1. Hf6NiRh5 (Immm): r2SCAN avg. Bader vol. (Hf) 13.5 Å^3, avg. Bader vol. (Ni) 17.4 Å^3, avg. Bader vol. (Rh) 21.2 Å^3
2. tetragonal K2CoWO2(PO4)2 (P41212): HSE06 max abs(m) in Co atomic spheres 2.63 μ_B
3. tetragonal Y4As3Se (I4/mmm): r2SCAN imaginary part of the dielectric constant due to interband transitions at 3 eV 8.5, imaginary part of the dielectric constant due to interband transitions at 5 eV 8.8
4. Zr5MnRu4 (P4/mmm): r2SCAN avg. Im ε_inter for λ from 800 to 2500 nm 38
5. cubic LaMgCd2 (Fm-3m): r2SCAN imaginary part of the dielectric constant due to interband transitions at 0.5 eV 3.5, imaginary part of the dielectric constant due to interband transitions at 0.75 eV 11, imaginary part of the dielectric constant due to interband transitions at 1 eV 22, imaginary part of the dielectric constant due to interband transitions at 1.25 eV 31, imaginary part of the dielectric constant due to interband transitions at 1.5 eV 39, imaginary part of the dielectric constant due to interband transitions at 2 eV 17
6. orthorhombic Ag2PSe4 (Cmcm): r2SCAN Drude plasma frequency 2.57 eV, RMS Fermi velocity 3.22 ×10⁵ m/s, bulk resistivity × electron mean free path 27.3 ×10⁻¹⁶ Ω m², lowest plasma frequency ωp 1.17 eV, maximum plasma energy ħω_p 3.39 eV, ρ0λ along the best axis 17.1 ×10⁻¹⁶ Ω m²
7. KAgCO3 (Pcca): r2SCAN heat of formation -1.42 eV/atom
8. tetragonal Y7Sn3C2 (I4/mmm): r2SCAN unscreened Drude plasma frequency ħω_p 1.77 eV, lowest unscreened intraband plasma energy over electric-field directions 1.47 eV, ħω of the lowest plasmon 13.99 eV, solar energy absorption of an opaque layer 56 %, VLT (10 nm film) 30 %, bandwidth of hyperbolic dispersion 0.00 eV
9. tetragonal Sr2PtAu3Ge4 (P-4m2): r2SCAN average Sr Bader charge 1.45 e, average Pt Bader charge -0.91 e, average Au Bader charge -0.88 e, average Ge Bader charge 0.16 e
10. cubic LaYMgIn (F-43m): r2SCAN R at λ = 450 nm 57 %, R at λ = 550 nm 60 %, R at λ = 633 nm 56 %, R at λ = 650 nm 56 %
11. tetragonal VRuIr6 (P4/mmm): r2SCAN avg. Im ε_inter for λ from 800 to 2500 nm 81
12. RbBeUS4 (P21/m): r2SCAN computed lowest direct bandgap 0.20 eV, computed E_gap with SO coupling 0.21 eV
13. trigonal La2GeI2 (P-3m1): r2SCAN+rVV10 shifted to the HSE06 gap computed E_onset − Eg 0.09 eV, absorption threshold for vertical transitions at α = 10 μm⁻¹ 0.83 eV, absorption coefficient at 589 nm from direct transitions 19 per μm, photovoltaic efficiency limit of a 0.5 μm film from direct optical transitions 20.0 %
14. orthorhombic La3Zn4Al4 (Immm): r2SCAN V/N 22.3 Å³/atom
15. trigonal YMgPt2Zn2 (P-3m1): r2SCAN volume-normalized absorption cross section of a small nanosphere in water (400–700 nm) 21 μm²/μm³, volume-normalized absorption cross section of a small nanosphere in water (700–1350 nm) 4.7 μm²/μm³
16. tetragonal La6CuAg (I4/mmm): r2SCAN Ag 4d orbital occupancy per atom 9.7, DOS-weighted average of E − EF over occupied Ag 4d states -5.16 eV
17. hexagonal GaBi2 (P6/mmm): r2SCAN+rVV10 ρλ along the worst axis 10.3 ×10⁻¹⁶ Ω m²
18. tetragonal Sc4RuRh3 (I4/mmm): r2SCAN colour parameter L* 72, a* (CIELAB colour) 7, b* 12, C* (CIELAB color) 14
19. Re2P (Pnma): r2SCAN colour parameter L* 78, a* (CIELAB colour) 0.00, b* 2, C* (CIELAB color) 2
20. triclinic V3OF11 (P-1): r2SCAN+U+rVV10 shifted to the HSE06 gap absorption threshold for vertical transitions at α = 1 μm⁻¹ 3.59 eV, computed E_onset − Eg 0.05 eV, absorption threshold for vertical transitions at α = 10 μm⁻¹ 4.12 eV, absorption coefficient at 589 nm from direct transitions 0.00 per μm, photovoltaic efficiency limit of a 0.5 μm film from direct optical transitions 0.9 %
21. rhombohedral LiZr2(AsO4)3 (R-3c): r2SCAN+SOC valence-band spin splitting 0.00 meV, VB spin-splitting coefficient α 0.00 eV Å, CB spin splitting 0.00 meV, spin-splitting strength α in the conduction band 0.00 eV Å
22. tetragonal Ag4Au5Ge (P4/mmm): r2SCAN N(EF) with SOC 0.27 per eV per atom
23. orthorhombic Y3Nb2Al9 (Immm): r2SCAN heat of formation -0.42 eV/atom
24. hexagonal BaMgGa4 (P6/mmm): r2SCAN magnitude of e²qQ/h at the Mg site 0.782 MHz, highest Mg NQR frequency 0.235 MHz, electric field gradient Vzz at Ga 3.28 ×10²¹ V/m², ηQ(Ga) 0.00, magnitude of e²qQ/h at the Ga site 13.6 MHz, highest Ga NQR frequency 6.78 MHz
25. tetragonal Hf2NiAl8 (P4/mmm): r2SCAN volume-normalized absorption cross section of a small nanosphere in water (400–700 nm) 14 μm²/μm³, volume-normalized absorption cross section of a small nanosphere in water (700–1350 nm) 5.3 μm²/μm³
26. monoclinic Ca3P3N7 (P2/c): r2SCAN effective electron mass at 11° to the ab-plane normal 0.94 mₑ, electron effective mass in a direction tilted 11 degrees from the a axis 1.9 mₑ, effective electron mass in the b direction 2.0 mₑ
27. monoclinic Ti4Mo2Si3C3 (C2/c): r2SCAN volume-normalized absorption cross section of a small nanosphere in water (400–700 nm) 13 μm²/μm³, volume-normalized absorption cross section of a small nanosphere in water (700–1350 nm) 6.3 μm²/μm³
28. monoclinic Ti6C2ON3 (C2/m): r2SCAN Drude plasma frequency 4.10 eV, RMS Fermi velocity 4.94 ×10⁵ m/s, bulk resistivity × electron mean free path 15.3 ×10⁻¹⁶ Ω m², lowest plasma frequency ωp 2.95 eV, maximum plasma energy ħω_p 5.30 eV, ρ0λ along the best axis 9.70 ×10⁻¹⁶ Ω m²
29. Sc3Cu8 (C2/m): r2SCAN closest Cu–Cu contact distance 2.61 angstrom, Sc–Cu nearest-neighbor distance 2.66 angstrom
30. tetragonal Pd9InSn2 (P4/mmm): r2SCAN V/N 16.0 Å³/atom
31. orthorhombic CH2ClI (Pna21): r2SCAN+rVV10 shifted to the HSE06 gap absorption threshold for vertical transitions at α = 1 μm⁻¹ 4.82 eV, computed E_onset − Eg 0.12 eV, absorption threshold for vertical transitions at α = 10 μm⁻¹ 4.95 eV, absorption coefficient at 589 nm from direct transitions 0.00 per μm, photovoltaic efficiency limit of a 0.5 μm film from direct optical transitions 0.0 %
32. tetragonal Ti8FeRh3 (P4/mmm): r2SCAN saturation magnetization 0.010 T, spin polarization P at the Fermi energy -6 %